DFT results

Within SevenNet-l3i5+D3(BJ) (machine-learned potential), K2NiCl5 in I4mm, no. 107 is found to have a c44 of 8.89 GPa, a Poisson's ratio (Hill) of 0.335, a v_L (polycrystal) of 3.274 km/s, a polycrystalline shear wave velocity of 1.631 km/s and a Θ_D (elastic) of 182.1 K. Ti4CoSn in P4/mcc, no. 124 was studied in PET-OMat-S (machine-learned potential), where its c44 equals 56.16 GPa, its Poisson's ratio (Hill) equals 0.354, its v_L (polycrystal) equals 5.110 km/s, its polycrystalline shear wave velocity equals 2.429 km/s and its Θ_D (elastic) equals 315.2 K. ordered Cd0.6Zn0.4S0.2Se0.8 in R3m, no. 160 was studied in MACE-MPA-0+D3(BJ) (machine-learned potential), where its c44 equals 11.66 GPa, its Poisson's ratio (Hill) equals 0.371, its v_L (polycrystal) equals 3.740 km/s, its polycrystalline shear wave velocity equals 1.693 km/s and its Θ_D (elastic) equals 192.8 K. Within SevenNet-l3i5 (machine-learned potential), Pt4Au5 in I4/mmm, no. 139 is found to have a c44 of 44.50 GPa, a Poisson's ratio (Hill) of 0.433, a v_L (polycrystal) of 3.320 km/s, a polycrystalline shear wave velocity of 1.141 km/s and a Θ_D (elastic) of 150.1 K. TiAlCl6 in R-3 was studied in MACE-MPA-0 (machine-learned potential), where its c44 equals 32.14 GPa, its maximum phonon frequency at Γ (simulation cell) equals 308.7 1/cm, its Poisson's ratio (Hill) equals 0.167, its v_L (polycrystal) equals 4.891 km/s, its polycrystalline shear wave velocity equals 3.093 km/s and its Θ_D (elastic) equals 358.3 K. In the lab, La2O3 (P-3m1) shows a Debye temperature of 433 K. lanthana (La2O3) in R-3c, no. 167 was studied in r²SCAN, where its c44 equals 39.76 GPa, its Poisson's ratio (Hill) equals 0.327, its v_L (polycrystal) equals 5.139 km/s, its polycrystalline shear wave velocity equals 2.608 km/s and its Θ_D (elastic) equals 334.8 K. Within SevenNet-0 (machine-learned potential), NaLiCuF6 in P312, no. 149 (remark: doubtful: the cell is unstable against strain in DFT) is found to have a c44 of 16.78 GPa, a Poisson's ratio (Hill) of 0.321, a v_L (polycrystal) of 3.984 km/s, a polycrystalline shear wave velocity of 2.044 km/s and a Θ_D (elastic) of 294.9 K. Co3Ni2 in R-3m, no. 166 was studied in MACE-MPA-0 (machine-learned potential), where its c44 equals 88.33 GPa, its Poisson's ratio (Hill) equals 0.289, its v_L (polycrystal) equals 6.156 km/s, its polycrystalline shear wave velocity equals 3.355 km/s and its Θ_D (elastic) equals 502.2 K. silver aluminate (AgAlO2) in I-42d, no. 122 was studied in PBEsol, where its c44 equals 8.17 GPa, its Poisson's ratio (Hill) equals 0.441, its v_L (polycrystal) equals 5.176 km/s, its polycrystalline shear wave velocity equals 1.682 km/s and its Θ_D (elastic) equals 245.4 K. Within SevenNet-l3i5 (machine-learned potential), Y3Ge2 in P4/mbm, no. 127 is found to have a c44 of 34.32 GPa, a Poisson's ratio (Hill) of 0.302, a v_L (polycrystal) of 4.543 km/s, a polycrystalline shear wave velocity of 2.421 km/s and a Θ_D (elastic) of 276.5 K. Pd5Zn2Al in I4/mmm was studied in PET-OMat-S (machine-learned potential), where its c44 equals 77.91 GPa, its Poisson's ratio (Hill) equals 0.351, its v_L (polycrystal) equals 4.698 km/s, its polycrystalline shear wave velocity equals 2.250 km/s and its Θ_D (elastic) equals 307.6 K. ordered Rb0.5K1.5NaAs in P3m1, no. 156 was studied in PET-OMat-S (machine-learned potential), where its c44 equals 8.67 GPa, its Poisson's ratio (Hill) equals 0.242, its v_L (polycrystal) equals 3.265 km/s, its polycrystalline shear wave velocity equals 1.905 km/s and its Θ_D (elastic) equals 192.9 K. La5As4Bi in I4/mmm, no. 139 was studied in PET-OMat-S (machine-learned potential), where its c44 equals 21.89 GPa, its Poisson's ratio (Hill) equals 0.270, its v_L (polycrystal) equals 4.019 km/s, its polycrystalline shear wave velocity equals 2.257 km/s and its Θ_D (elastic) equals 237.6 K. Ca3LaNi8 in R3m, no. 160 was studied in SevenNet-0 (machine-learned potential), where its c44 equals 25.79 GPa, its Poisson's ratio (Hill) equals 0.359, its v_L (polycrystal) equals 4.632 km/s, its polycrystalline shear wave velocity equals 2.170 km/s and its Θ_D (elastic) equals 290.1 K. Within PBEsol, Sc5RhAg4 in P4/mmm, no. 123 is found to have a c44 of 46.83 GPa, a Poisson's ratio (Hill) of 0.356, a v_L (polycrystal) of 4.629 km/s, a polycrystalline shear wave velocity of 2.190 km/s and a Θ_D (elastic) of 276.5 K. Within PET-OMat-S (machine-learned potential), Zr2NiAsP in P6_3/mmc, no. 194 is found to have a c44 of 85.76 GPa, a Poisson's ratio (Hill) of 0.283, a v_L (polycrystal) of 6.008 km/s, a polycrystalline shear wave velocity of 3.303 km/s and a Θ_D (elastic) of 426.0 K. Within PBEsol, Ti6Al2C in Fm-3m, no. 225 is found to have a c44 of 73.52 GPa, a largest local spin magnetic moment μ_spin of 0.177 μ_B and a Poisson's ratio (Hill) of 0.371. Within MACE-MPA-0 (machine-learned potential), Ti5IrGa2 in I4/mmm, no. 139 is found to have a c44 of 56.22 GPa, a Poisson's ratio (Hill) of 0.352, a v_L (polycrystal) of 4.997 km/s, a polycrystalline shear wave velocity of 2.390 km/s and a Θ_D (elastic) of 318.4 K. Ti2Al3 in I4/mmm, no. 139 was studied in EAM (force field) (remark: doubtful: it relaxed to a cell whose proportions differ from the given one's by over 8%), where its c44 equals 78.24 GPa and its Poisson's ratio (Hill) equals 0.315. Co2PdNi in I-4m2, no. 119 was studied in PET-OMat-S (machine-learned potential), where its c44 equals 114.4 GPa, its Poisson's ratio (Hill) equals 0.292, its v_L (polycrystal) equals 5.233 km/s, its polycrystalline shear wave velocity equals 2.835 km/s and its Θ_D (elastic) equals 410.7 K. Within MACE-MPA-0 (machine-learned potential), DyY3Ni2Ge6 in P6/mmm is found to have a c44 of 52.51 GPa, a maximum phonon frequency at Γ (simulation cell) of 278.6 1/cm, a Poisson's ratio (Hill) of 0.269, a v_L (polycrystal) of 4.836 km/s, a polycrystalline shear wave velocity of 2.720 km/s and a Θ_D (elastic) of 332.7 K. Within PBEsol, TiAuZn2 in F-43m, no. 216 is found to have a c44 of 73.88 GPa and a Poisson's ratio (Hill) of 0.399. Zr3Co2PtAl3 in P-62m, no. 189 was studied in MACE-MPA-0 (machine-learned potential), where its c44 equals 75.52 GPa, its Poisson's ratio (Hill) equals 0.348, its v_L (polycrystal) equals 5.286 km/s, its polycrystalline shear wave velocity equals 2.555 km/s and its Θ_D (elastic) equals 335.6 K. Within PET-OMat-S (machine-learned potential), Sc3Pt4In in R-3m, no. 166 is found to have a c44 of 27.19 GPa, a Poisson's ratio (Hill) of 0.379, a v_L (polycrystal) of 3.872 km/s, a polycrystalline shear wave velocity of 1.710 km/s and a Θ_D (elastic) of 219.1 K.